Calculated properties

Q: What does r2SCAN give for La2NiC2 [I4/mmm, #139]?
A: The min. optical phonon freq. at Γ (imag. as negative) is 77.48 cm-1.